Computed values

Task: estimate the PBE result for Cd₄Te₃Se (space group P-43m, cubic).
Answer: polycrystalline shear modulus in the Voigt-Reuss-Hill approximation 13.63 GPa, modulus of elasticity (Hill average) 36.48 GPa, excess enthalpy over a mechanical mixture of F-43m CdTe and F-43m CdSe 9.633 meV per atom, VRH Poisson's ratio 0.338, polycrystalline longitudinal elastic wave velocity vl 3.192 km/s and vt (polycrystal) 1.578 km/s

Q: What does PBE give for Cd₃ZnS₂Se₂ (space group Cm, monoclinic)?
A: The minimum interatomic distance is 2.439 Å.

Task: estimate the r2SCAN result for Hf₂TiC₃ (space group P-3m1, trigonal).
Answer: unit-cell parameter a 3.216 Å and lattice constant c 7.844 Å

Task: estimate the revPBE result for a (1 0 0) slab of Co₂ZrSi₂ (space group I4/mmm, tetragonal) (film thickness 3.7 Å) (remark: doubtful: it includes the strain energy of another functional's geometry).
Answer: surface energy 2.23 J/m^2

Task: estimate the WC result for SnGeSi4O12 (space group C2).
Answer: hole effective mass (harmonic mean over directions) 3.247 mₑ

Task: estimate the WC result for a (1 0 0) slab of LaNi₂B₂C (space group I4/mmm, tetragonal) (film thickness 7.5 Å).
Answer: density of electronic states g(E) within roughly 0.2 eV on either side of the Fermi level 0.365 states/eV per atom

Q: What does PBE give for ZrTiN₂ (space group R-3m, rhombohedral)?
A: The unit-cell parameter a is 3.139 Å, the lattice constant c is 15.31 Å, the density ρ is 6.369 g/cc, the mean nearest-neighbour distance is 2.192 Å and the minimum interatomic distance is 2.167 Å.

Q: What does PET-MAD-S 1.6 (machine-learned potential) give for In₄B₂P₃As₃ (space group Cm, monoclinic)?
A: The vt (polycrystal) is 2.824 km/s and the θD from the mean sound velocity is 337.4 K.

Q: What does rev-vdW-DF2 give for Cr₂ReMoO₁₂ (space group Pm, monoclinic)?
A: The atomic volume is 11.9 Å^3/atom.

Q: What does rSCAN give for a sheet of InCl?
A: The ionization potential (IP) is 5.56 eV.

Q: What does PET-OMat-S (machine-learned potential) give for a (1 1 0) slab of TiPdSi₂ (space group Pmc2₁, orthorhombic) (film thickness 8.8 Å)?
A: The surface energy is 1.05 J/m^2.

Task: estimate the WC result for a (0 0 1) slab of MnP (space group Pnma, orthorhombic) (film thickness 11.6 Å).
Answer: density of electronic states g(E) within roughly 0.2 eV on either side of the Fermi level 0.645 states/eV per atom, spin polarization around the Fermi energy -26.35 % and largest atomic spin magnetic moment 1.983 μB

Q: What does LDA (VWN) give for Zr₄Nb₂CN₅ (space group P3m1, trigonal) (well-separated dopants) (remark: doubtful: it includes the strain energy of another functional's geometry)?
A: The energy change ΔE on forming the pair from isolated defects is -0.450 eV.

Q: What does vdW-DF give for a (1 0 0) slab of Pb₅Se₃Te₂ (space group C2/m, monoclinic) (film thickness 12.7 Å)?
A: The ionization potential (IP) is 4.79 eV.

Q: What does MACE-MPA-0 (machine-learned potential) give for a (10-11) slab of Ni₆MoSi₆ (space group P6/mmm, hexagonal) (film thickness 11.0 Å)?
A: The surface energy is 1.87 J/m^2.

Task: estimate the PBE result for a (10-10) slab of NiAs-type CrTe (film thickness 7.0 Å).
Answer: workfunction 4.42 eV

Task: estimate the PBEsol result for TiNbRu4Al2 (space group R-3m).
Answer: calculated electronic band gap 0.00 eV

Q: What does PBEsol give for an arsenic dopant on a tellurium site in sphalerite-type CdTe (1/16 substitution)?
A: The calculated largest energy gap near the Fermi level is 0.609 eV and the calculated HOMO-LUMO energy gap ΔEHL is 0.000 eV.
In the lab, undoped CdTe (F-43m) shows a band gap of 1.5 eV (bulk).

Q: What does r2SCAN+rVV10 give for AlIn₅Ga₂N₆As₂ (space group Imm2, orthorhombic)?
A: The calculated electronic band gap is 0.00 eV.

Task: estimate the rev-vdW-DF2 result for a phosphorus dopant on a selenium site (site 5 of 8) in HfZrTi₂Se₈ (space group P3m1, trigonal) (doped with 4.17% phosphorus).
Answer: density of electronic states g(E) within roughly 0.4 eV on either side of the Fermi level 0.276 states/eV per atom

Task: estimate the LDA result for Ta₂PdSe₆ (space group C2/m, monoclinic) (remark: doubtful: it includes the strain energy of another functional's geometry).
Answer: heat of formation -0.66 eV atom⁻¹

Q: What does HSE06@PBE give for 3R-MoS₂?
A: The calculated smallest valence-to-conduction band gap at the same k-point is 2.282 eV.

Q: What does r2SCAN give for an indium dopant on a molybdenum site in TiMoCN (space group P3m1, trigonal) (1/9 substitution)?
A: The unit-cell parameter a is 2.986 Å, the lattice constant c is 5.448 Å, the average nearest-neighbor distance at the 6-coordinate dopant site is 2.324 Å and the change in cell volume per atom is 2.097 %.

Q: What does r2SCAN+rVV10 give for a sheet of Bi2Sb2Se3Te3 (space group Cm) (1 layer) (remark: doubtful)?
A: The E_vac − E_CBM is 4.74 eV.

Q: What does PBEsol give for Ta₂NbN₃ (space group R32, rhombohedral) (remark: doubtful: it includes the strain energy of another functional's geometry)?
A: The excess enthalpy over a mechanical mixture of P-6m2 TaN and P-6m2 NbN is -2.747 meV per atom.

Task: estimate the PBE result for InGa5P3As3 (space group Pm).
Answer: calculated largest energy gap near the Fermi level 0.718 eV and calculated HOMO-LUMO energy gap ΔEHL 0.718 eV

Q: What does HSE06@PBE give for a (0 1 0) slab of MgCd₂S₃ (space group Imm2, orthorhombic) (film thickness 6.1 Å)?
A: The calculated smallest valence-to-conduction band gap at the same k-point is 3.150 eV.

Task: estimate the PET-OMAD-S (machine-learned potential) result for a (11-20) slab of AlV (space group P-6m2, hexagonal) (film thickness 6.8 Å).
Answer: surface energy 2.07 J/m^2

Q: What does r2SCAN give for a (10-10) slab of Nb₂AlC MAX phase (space group P6₃/mmc, hexagonal) (film thickness 13.5 Å)?
A: The density of electronic states g(E) within roughly 0.2 eV on either side of the Fermi level is 0.515 states/eV per atom.

Q: What does PBE+D3 give for a nanosheet of BiSbSeTe₂ (space group R3m, rhombohedral) (2 ML) (remark: doubtful)?
A: The ionization potential (IP) is 4.85 eV.

Q: What does WC give for a (11-20) slab of hcp Hf (film thickness 9.6 Å)?
A: The workfunction is 2.72 eV.
When Hf (P63/mmc) is measured, the work function is 3.53 eV (thermal work function, thermionic).

Q: What does RPBE+D3(BJ) give for a (1 1 1) slab of vacancy-ordered double perovskite Cs₂PbCl₆ (film thickness 12.5 Å)?
A: The ionization potential (IP) is 6.92 eV.